DFT results

LiAlGe2Si5As2 in C2/m
functional: HSE06
free path beyond which half of the heat is carried at 300 K by the Boltzmann equation in HSE06: 86.1 nm
mean lattice thermal conductivity with one isotope of each element at 300 K by the Boltzmann equation in HSE06: 11.17 W/(m K)
share of the heat-carrying phonons' scattering that is by four-phonon collisions at 300 K by the Boltzmann equation in HSE06: 14.9 %

Li11Pt2Au2 in P4/mmm
functional: r2SCAN
shear modulus: 18 GPa
Young's modulus: 48 GPa

RhPt2 in P-3m1
functional: r²SCAN+D3
calculated band gap: 0.00 eV

Bi2OSe2 in P4/nmm, temperature: 300
functional: Boltzmann equation in r²SCAN+rVV10
mean lattice thermal conductivity at 300 K by the Boltzmann equation in r2SCAN: 1.76 W/(m K)
mean width of the phonons, as a share of their frequency, at 300 K by the Boltzmann equation in r2SCAN: 5.92 %
share of the lattice thermal conductivity that is tunnelling between modes at 300 K by the Boltzmann equation in r2SCAN: 10.82 %

ZnMn2WN4 in Pmn21
functional: HSE06
magnetic moment: 0.00 μB per atom

Nb4Sn in Cmmm
functional: r2SCAN
formation energy: -0.12 eV per atom

MgCo6Ge2Si4 in P6/mmm
functional: PBEsol
bulk modulus: 197 GPa

HgIn2Te3Se in P212121
functional: G0W0@r²SCAN (with r²SCAN's spin-orbit coupling added)
calculated least direct gap by G0W0 with spin-orbit coupling: 0.88 eV
calculated excess of the least direct gap over the band gap by G0W0 with spin-orbit coupling: 0.00 eV

TiTaO4 in P21/c
functional: r²SCAN+U, Reuss's bound at 300 K
Reuss bulk modulus at 300 K by r2SCAN+U: 220.5 GPa

TlCuHfSe3 in Cmcm, temperature: 600, carriers: electrons, doping: 19
functional: r²SCAN's bands with HSE06's correction to the gap (with spin-orbit coupling)
calculated band gap with spin-orbit coupling: 1.21 eV

MgNb2O4 in Pnnm
functional: r2SCAN
bulk modulus: 178 GPa

AlMoO3 in P-31m
functional: r2SCAN
formation energy: -2.33 eV per atom